Simulation summary

SrBi4O6Br2 [I4/mmm]
functional: r2SCAN+D3(BJ)
lattice parameter along the a axis: 3.940 angstrom
lattice parameter c: 31.82 angstrom
theoretical density: 7.929 g/cm³
nearest-neighbor distance averaged over all atoms: 2.409 angstrom

Na3LiSe4 [Amm2]
functional: DFT (LDA)
remark: doubtful: it includes the strain energy of another functional's geometry
ΔH_f: -0.69 eV per atom

cadmium zinc sulfide (CdZnS2) [P-4m2], +0.8% (110) biaxial strain
functional: DFT (PBEsol)
lowest Γ-point phonon frequency excluding acoustic modes (imaginary reported as negative): 44.30 cm-1
average high-frequency dielectric constant: 6.296
directionally averaged long-wavelength refractive index: 2.509

titanium zirconium oxide (Ti3ZrO8) [P-42m]
functional: DFT (r2SCAN)
volume: 10.2 Å³/atom

V-Pd-Pt compound VPdPt [Fmm2]
functional: PET-OMat-S (machine-learned potential)
transverse sound velocity v_t of the polycrystalline aggregate: 2.584 km s⁻¹
Θ_D (elastic): 352.3 K

AlBiSSi [P3m1]
functional: rev-vdW-DF2
ΔH_f: -0.30 eV per atom

Nb-Rh compound NbRh [Pmma]
functional: DFT (r2SCAN)
density of states within about 0.4 eV of the Fermi energy: 0.860 states/eV per atom

titanium indium nitride (Ti2InN) [R3m], -1.5% (11-20) biaxial strain
functional: DFT (r2SCAN)
density of states within about 0.2 eV of the Fermi energy: 0.544 states/eV per atom
mean magnitude of the group velocity on the Fermi surface: 2.948 10⁵ m/s
strain energy per atom: 6.855 meV atom⁻¹
average in-plane normal stress (+ tensile, − compressive): -5.042 GPa

Mn-Fe-Pd compound Mn3FePd4 [P2/m]
functional: DFT (PBEsol)
average distance from the Pd site to its first coordination shell: 2.771 angstrom

Ag2Ba2O2Te2Zn [I4/mmm], fixed Ba2Ag2ZnO2Se2 cell
functional: DFT (r2SCAN)
calculated minimum vertical band gap: 0.786 eV

BaSrLaTaO6 [Cm], -3% uniaxial strain along [001]
functional: mBJ
calculated energy gap: 4.96 eV

Pt-Ni-Cu compound Pt4NiCu3 [P4/mmm], uniaxially strained by +3% along [100], zero transverse strain
functional: PET-OMat-S (machine-learned potential)
strain energy per atom: 9.385 meV atom⁻¹
uniaxial stress σ (positive in tension): 7.114 GPa